First-principles data

the reaction SiH2I2* → SiH2I* + I* on Si-terminated MnP-type RhSi(011) (axes b < a < c) precovered with 4.4 CH2CHCH2 per nm², 1.58 nm² cell | rev-vdW-DF2 (remark: the layer rearranges into a higher form than its reference, and a lower one may exist; a lower path may have been missed; the saddle is mainly another motion than the bond's breaking) | stretched I-Si bond length in the TS geometry (bond breaking): 2.55 Å | modulus of the imaginary harmonic frequency of the transition structure on a rigid slab: 47 cm-1 | total net Bader charge of the adsorbed species in the TS geometry: -0.09 e | ZPVE correction to the forward barrier height: -0.06 eV